Formula  Case  Theory  Remark  Result
aqueous-phase Si–N bond breaking by HF in silicon nitride modeled by the SiF3-NHSi(OH)3 cluster  extra explicit waters: 3, etchant: 1 M, mechanism: associative  LC-ωPBE-D3(BJ)/SMD//B3LYP-D4  this method missed its lab check; ωB97M-V's Si-N barriers are far below those from measured etch rates  Gibbs energy barrier at 25 °C (largest rise from the reactants or any minimum reached first) 36.2 kJ/mol; log10 of the Eyring rate per bond in s⁻¹ (25 °C, 1 mol/L of etchant) 6.5
aqueous cleavage of the Si-O bond of Si(OSiH3)(OH)2-OSiH3 (a cluster model of SiO2) by water (helped by NH4⁺)  with 3 extra explicit water molecules and 1 M etchant, via an associative route other than the lowest route identified  ωB97M-V/SMD//B3LYP-D4  this method missed its lab check  Gibbs energy barrier at 25 °C (largest rise from the reactants or any minimum reached first) 95.1 kJ/mol
aqueous cleavage of the Si-O bond of Si(OH)2-O in the ring Si(OH)2O(SiH2O)3 (a cluster model of SiO2) by OH⁻  explicit solvation by 3 further H2O, 1 mol dm⁻³ etchant, by an associative mechanism  ωB97M-V/SMD//B3LYP-D4  this method missed its lab check  Gibbs energy barrier at 25 °C (largest rise from the reactants or any minimum reached first) 65.3 kJ/mol; log10 of the Eyring rate per bond in s⁻¹ (25 °C, 1 mol/L of etchant) 1.3; log10 of the second-order Eyring rate constant per bond in L mol⁻¹ s⁻¹ (25 °C, dilute limit) 5.4
HF-assisted hydrolysis of the Si–Ge bond in the SiGe cluster model Si(GeH$_{3}$)(OH)$_{2}$-GeH$_{3}$ in aqueous solution  with 3 extra explicit water molecules and 1 M etchant, via an associative route other than the lowest route identified  PBE0-D3(BJ)/SMD//B3LYP-D4  this method missed its lab check; ωB97M-V's barriers for Ge and SiGe are far above those from measured etch rates  Gibbs energy barrier at 25 °C (largest rise from the reactants or any minimum reached first) 88.7 kJ/mol